Simulation summary

r2SCAN on r2SCAN+rVV10 geometries gives an O atom (bonded to C, and to Si of the surface) of intact adsorbed acetic acid on clean β-Si3N4(0001) slab (adsorbed at a surface density of 0.67 × 10¹⁴ per cm²) (remark: the surface is metastable, as it has a lower form; at best metastable, as a reacted form is lower) a ground-state q_Bader(O) of -1.40 e, a net Bader charge of the core-ionized oxygen atom, core-hole charge included of -0.80 e and a number of electrons gained by the adsorbate on core-hole formation from Bader analysis, which overestimates the charge transfer of 0.31.

ωB97M-V//ωB97X-D3(BJ) gives the gas-phase dissociative electron attachment e⁻ + SnCl3(acac) → SnCl2(acac) + Cl⁻ (acac: acetylacetonato) (remark: not checked against measurements) a thermochemical onset at 0 K of -0.08 eV.

r2SCAN+rVV10 gives a two-layer vdW heterostructure stacked AbA BaB with MoSe2 beneath H-MoSTe (Te-Mo-S from the bottom) (stacking listed bottom to top, anions in uppercase, layers strained to a common in-plane lattice constant) (remark: not checked against measurements) an energy of the valence band top at the Gamma point measured from the vacuum level above of -6.123 eV, a share of the VBM partial charge density in layer 1 from the bottom of 2 %, a share of the VBM partial charge density in layer 2 from the bottom of 98 %, an energy of the conduction band bottom at K with the top-side vacuum level set to zero of -5.507 eV, a layer-projected weight of the conduction band minimum (CBM) on layer 1 from the bottom of 100 % and a layer-projected weight of the conduction band minimum (CBM) on layer 2 from the bottom of 0.00 %.

r2SCAN-D4//ωB97X-D3(BJ) predicts that the gas-phase dissociative ionization e⁻ + SiMeF2 → SiMeF⁺ + F + 2 e⁻ (remark: not checked against measurements) has a thermochemical onset at 0 K of 13.99 eV.

r2SCAN+rVV10 gives the P21/c monoclinic phase of ZrO2 with Si dopants occupying 6.25% of cation sites (in-plane lattice fixed to the polar phase's (001) plane at -1% biaxial strain, most stable orientation of this phase, one Zr30Si2O64 special quasirandom structure) (remark: the monoclinic phase is strongly distorted) a β angle of 100.6 °, a volume per cation of 34.88 Å^3 and an average biaxial film stress σf (compressive negative) of -1.9 GPa.

r2SCAN+rVV10 predicts that HfCp(NMe2)3 adsorbed on α-cristobalite SiO2(101) with 4.9 Si-CH3 per nm² (coverage 0.61 per nm², intact) (remark: not checked against measurements) has a ΔE_ads (negative means binding) of -0.63 eV.

r2SCAN on r2SCAN+rVV10 geometries predicts that one CH4 molecule in hydrogen-free a-SiOC containing 9 at.% carbon (Si42C10O64 cell) (energetically preferred site in one glass model, centered 3.44 Å from the nearest atom of the unperturbed network, closest approach H–O at 2.61 Å) (remark: not checked against measurements; the glass is a bond-switching model) has an insertion energy (from the gas phase, negative when bound) of -0.09 eV.

DD-PBE0 on HSE06 geometries gives an oxygen vacancy in m-HfO2 (charge +1, spin 1/2, on the O site with 3 Hf at a mean 2.08 Å, about C1 symmetry, nucleus: Hf with 7 O at 2.04 to 2.25 Å, 3.39 Å from the atom with the most spin) a Voronoi spin population of the atom of 0.004 electrons.

harmonic transition-state theory on r2SCAN+rVV10//rev-vdW-DF2 predicts that the reaction SiH2Cl2* → SiHCl2* + H* on Si-terminated ZrSi2(021) (axes c < a < b) (remark: the same calculation in rev-vdW-DF2 missed its lab check on barriers) has a lg(k_fwd/s⁻¹) at 200 °C of 11.5, a lg(k_fwd/s⁻¹) at 300 °C of 11.6, a lg(k_fwd/s⁻¹) at 400 °C of 11.7, a 300 °C reverse rate constant per site at unit coverages, log10(k/s⁻¹) of -0.3 and a log10 of the reactive sticking coefficient at 300 °C of -0.9.

harmonic transition-state theory on r2SCAN+rVV10//rev-vdW-DF2 predicts that the reaction CH3CCH* → CH3C* + CH* on Si-terminated Mo3Si(110) (remark: the same calculation in rev-vdW-DF2 missed its lab check on barriers) has a lg(k_fwd/s⁻¹) at 200 °C of 1.7, a lg(k_fwd/s⁻¹) at 300 °C of 3.8, a lg(k_fwd/s⁻¹) at 400 °C of 5.2, a 300 °C reverse rate constant per site at unit coverages, log10(k/s⁻¹) of 7.5 and a log10 of the reactive sticking coefficient at 300 °C of 0.0.

r2SCAN on HSE06 geometries gives sulfur at the oxygen position in bixbyite In2O3 (Ia-3) (charge +1, spin 1/2, about C1 symmetry, nucleus: In with 5 O at 2.09 to 2.22 Å and 1 S at 2.81 Å, 2.81 Å from the atom with the most spin) (remark: this charge is never the stable one) a quadrupolar coupling constant CQ of ¹¹⁵In of -122 MHz and a Voronoi spin population of the atom of 0.017 electrons.

LDA predicts that single-layer WSe2 on CaC sites between a lower MoSe2 layer on AbA sites and an upper MoSe2 layer on AcA sites (stacking listed bottom to top, anions in uppercase, layers strained to a common in-plane lattice constant) (remark: not checked against measurements) has a valence band maximum with respect to the top-surface vacuum level of -5.167 eV and a conduction band minimum relative to the top vacuum level of -4.202 eV.

r2SCAN+rVV10//rev-vdW-DF2 gives H2 adsorbed on Ru(0001) precovered with 2.0 tmm per nm² (1.02 nm² cell, tmm: trimethylenemethane) (remark: the same calculation in rev-vdW-DF2 missed its lab check on clean surfaces; it may split as it lands) an adsorption energy penalty vs. the clean surface (positive = weaker binding) of 0.12 eV.

B2GP-PLYP-D3(BJ)//ωB97X-D3(BJ) gives the dissociative attachment of a free electron to MnO3Cl (gas phase, products MnO2Cl⁻ and O) (remark: not checked against measurements; the double hybrid and the other functionals disagree; a ground state's spin is unsure; spin-contaminated) a thermochemical onset at 0 K of 4.55 eV.

r2SCAN gives the polar Pca2₁ phase of HfO2 with 3.12 cat.% Sr and compensating vacancies on 1.56% of O sites ((001) film, biaxial strain ε = +1%, one Hf31SrO63 quasirandom cell, lowest-lying unconstrained +P to −P path found, 32 f.u.) (remark: not checked against measurements) an energy barrier for polarization reversal of 20.8 meV per formula unit.

PBEsol ΔSCF on r2SCAN+rVV10 geometries predicts that an F atom (bonded to W, and to Ti of the surface; one of 4 alike) of intact adsorbed WF6 on clean (100) surface of TiN (adsorbed at a surface density of 0.86 × 10¹⁴ per cm²) (remark: its lab check passed, but had no case like this) has a F 1s BE (vs. EF, one-point calibration to experiment) of 684.83 eV.

r2SCAN molecular dynamics predicts that the recoil ejection of F from the surface of clean Si(100)-p(2×2) buckled-dimer surface after addition of 0.8 HF per nm² (outermost F atom with 1 F-Si bond to the surface, 6.822 eV recoil along the outward surface normal, 1.18 nm² cell, 0 K, single trajectory) has a ΔPE at 6.76 fs of 1.54 eV, a ΔPE at 14.83 fs of 3.18 eV, a ΔPE at 23.83 fs of 4.26 eV, a ΔPE at 35.83 fs of 5.07 eV and a ΔPE at 49.33 fs of 5.49 eV.

harmonic transition-state theory on rev-vdW-DF2 gives CH3CH2O* dissociation to CH3CHO* + H* at the (110) surface of molybdenum (remark: this method missed its lab check on barriers) a lg(k_fwd/s⁻¹) at 200 °C of 5.9, a lg(k_fwd/s⁻¹) at 300 °C of 7.1, a lg(k_fwd/s⁻¹) at 400 °C of 8.0 and a 300 °C reverse rate constant per site at unit coverages, log10(k/s⁻¹) of 4.8.

LAK on r2SCAN geometries gives an O atom (bonded to 2 Ga and 1 Zn; 3.96 Å from the defect) at interstitial H (charge -1; as a hydroxyl; nearest metals Ga at 2.4 Å, Zn at 2.4 Å, Ga at 2.7 Å, Ga at 2.9 Å and Ga at 2.9 Å) in amorphous gallium-zinc oxide (2:1 Ga:Zn) (remark: such values missed their lab check; a learned potential made the glass; metals trap two of the electrons, and in HSE06 such forms are almost never as stable as charge +1; includes a lasting rearrangement of the glass) a nuclear quadrupole coupling constant C_Q of ¹⁷O of 3.42 MHz.

harmonic transition-state theory on r2SCAN+rVV10//rev-vdW-DF2 gives bond scission in SiI3CH3* yielding SiI2CH3* + I* on Si-terminated TiSi(210) (axes chosen so that b < c < a) (remark: the same calculation in rev-vdW-DF2 missed its lab check on barriers; the saddle is mainly another motion than the bond's breaking) a 300 °C reverse rate constant per site at unit coverages, log10(k/s⁻¹) of 4.4 and a log10 of the reactive sticking coefficient at 300 °C of 0.0.

r2SCAN+rVV10 predicts that the reaction Si-CH3 + H2S → Si-SH + CH4 of one molecule with one Si-CH3 bond in hydrogenated amorphous silicon carbonitride (SiCN:H) with 39% H (modelled as Si36N22C28H54) (at one 1.88 Å bond picked for a low transition state, with the attacked Si bonded to 1 N and 3 C, and the leaving C to 3 H and 1 Si at angles of 106°, 112° and 116° to the bond, with the molecule beside it, before it reacts) (remark: the glass is a bond-switching model) has a q_Bader(attacked Si) of 2.85 e, a q_Bader(leaving C) of -0.74 e, a Bader charge q of the S from the incoming molecule of 0.09 e and a Bader charge on the transferred H atom of -0.04 e.

LDA gives rutile-structured TiO2 ((100) film strained 25% of the way to the lattice of SnO2, space group Pnn2, the ideal rutile cell's axes) (remark: the same calculation in r2SCAN+rVV10 missed its lab check; functionals disagree on how polar it is; the cell is polar, so this may be a frozen ferroelectric's response; r2SCAN+rVV10 missed a lab check of how strain shifts anatase's soft mode; undoped rutile TiO2 comes out much too soft) a soft-mode wavenumber along a of 122 cm⁻¹, a soft-mode wavenumber along b of 99 cm⁻¹, a soft phonon frequency for polarization along c of 76 cm⁻¹, a fraction of the a-axis ionic permittivity due to the soft mode of 0.98, a soft-mode dielectric strength normalised to the sum over all polar phonons (E ∥ b) of 0.99 and a fraction of the c-axis ionic permittivity due to the soft mode of 1.

r2SCAN predicts that Si on Ge's site next to a vacancy of Ge in rutile GeO2 (P42/mnm) (in its lowest form at each charge) (remark: the supercell may bias an open shell's anisotropy; not checked against measurements) has a lowest principal value of the defect elastic dipole, q = -2, Fermi energy at the valence-band maximum (expansion positive) of -8.0 eV, a middle of the three eigenvalues of the elastic dipole P, charge state q = -2, Fermi level pinned at the VBM, P > 0 for expansion of 1.2 eV and a maximum eigenvalue of the elastic dipole tensor Pij for q = -2 and EF = E_VBM (positive = expansive) of 4.5 eV.

PBEsol (partly with r2SCAN force constants) + T-matrix and Boltzmann transport predicts that Pd on C's site in 4H-SiC (P63mc) (4H polytype, hexagonal (h) C site, charge +2, no free-carrier scattering, 1e20 defects/cm³, averaged over directions) (remark: the same calculation in r2SCAN missed its lab check on dopants that give free carriers; from a small supercell, whose images affect the defect strongly) has a phonon thermal conductivity at 300 K with the defect's mass mismatch but unchanged force constants of 157 W/m-K.

RPBE on r2SCAN geometries predicts that Co substituting for Rh at the (111) coherent twin boundary in Rh (Fm-3m) (remark: not checked against measurements) has an E_seg at the site nearest the fault plane, negative for binding of -0.056 eV and a segregation energy at the lowest-energy site near the fault (negative = bound) of -0.039 eV.

r2SCAN+rVV10//rev-vdW-DF2 gives Ru(CH3C(CH2)C(CH2)CH2)(CO)3 adsorbed on Ru/Si-terminated CsCl-type RuSi(110) (remark: the same calculation in rev-vdW-DF2 missed its lab check) a reaction energy to form it from solid ruthenium and gaseous CH4, H2O and H2 of 10.76 eV.

r2SCAN molecular dynamics predicts that one impact of a neutral 5 eV Ar atom on (0001) face of graphite (incidence angle 45° from the surface normal, impact parameters 1.90 and 1.47 Å to two top-layer C atoms, slab at 0 K) (remark: one trajectory, not a mean) has a max. Ar depth relative to the highest host atom (positive below, negative above) of -2.01 angstrom and a minimum over time of the distance from the projectile to the nearest C atom of 2.43 angstrom.

HISS + one-dimensional multiphonon theory with HSE06 coupling gives cobalt at the hafnium position in ordered Hf0.5Zr0.5O2 (Pc) (total magnetic moment 2 μB for q = +1 and 3 μB for q = 0, metastable configuration at q = 0) (remark: the same atoms are lower as another defect; a lower electronic state was found; the host also self-traps holes; from an extrapolated curve; such values missed their lab check badly, and real capture can be far faster) a direct nonradiative multiphonon hole capture cross section at T = 300 K, initial charge state 0 of 5.3e-15 cm².

PBEsol on HSE06 geometries predicts that interstitial H (charge 0; spin moment 1 μB; 0.2 Å into the Si from the Si/SiO2 interface at the channel's upper face; nearest its centre are H at 0.0 Å, Si at 1.5 Å and Si at 2.4 Å) in a stack of HfO2 on SiO2/Si(001) (remark: atoms' shifts narrowly missed their lab check; one small model of the interface) has an O 1s ΔBE due to the defect (initial state, single atom, r = 3.3 Å from the defect centre) of 0.11 eV, a Si 2p ΔBE due to the defect (initial state, single atom, r = 3.4 Å from the defect centre) of -0.05 eV, a defect-induced ΔEB(Si 2p) (initial state, averaged over 2 atoms 3.6 Å from the defect center) of 0.12 eV, an O 1s ΔBE due to the defect (initial state, single atom, r = 3.9 Å from the defect centre) of 0.02 eV, a Si 2p ΔBE due to the defect (initial state, single atom, r = 3.9 Å from the defect centre) of -0.21 eV and a Si 2p ΔBE due to the defect (initial state, single atom, r = 4.1 Å from the defect centre) of 0.15 eV.

PBEsol on r2SCAN+rVV10 geometries gives a ferroelectric Pca2_1 Hf0.5Zr0.5O2(001) film sandwiched between Hf(0001) electrodes under short-circuit conditions (cation-ordered monodomain film of 8 cation layers, hcp Hf electrodes strained to the film lattice, sharp interfaces, P relative to cubic fluorite) (remark: the same calculation in r2SCAN+rVV10 missed its lab check; the electrode is strained by up to 5.1%; includes any change in the interface's bonding) a ΔΦB for electrons (P away from electrode − P toward electrode) of -0.37 eV.

r2SCAN predicts that an O atom (bonded to 3 In and 1 Zn; 3.78 Å from the defect) at an O vacancy (charge 0; the missing O was bonded to 4 In; nearest metals In at 1.7 Å, In at 2.1 Å, In at 2.2 Å, In at 2.4 Å and Ga at 3.4 Å) in amorphous 3:1:2 indium-gallium-zinc oxide (remark: such values missed their lab check; a learned potential made the glass; includes a lasting rearrangement of the glass) has a nuclear quadrupole coupling constant C_Q of ¹⁷O of -2.20 MHz and an electric-field-gradient (EFG) asymmetry η of 0.68.

PBEsol on rescaled r2SCAN geometries gives a freestanding (100) thin film (t = 1.11 nm) of W (Im-3m) (7 monolayers, 300 K, transport along [001]) (remark: not checked against measurements; the relaxation wasn't fully converged; functionals differ widely on its moments) a ballistic conductance normalised to width of 13.7 G₀/nm, a Sharvin conductance per unit area of 0.960 ×10¹⁵ S/m², a ratio of ballistic conductance per cross-sectional area to that of the bulk of 0.970 and a conductivity normalised by its bulk value at the same constant τ of 0.512.